First-principles data

Crystal; Symmetry; Case; Method; Calculated band gap [eV]
MoNbS₃Se; #156; -1.5% uniaxial strain along [11-20]; r2SCAN+D3(BJ); 0.00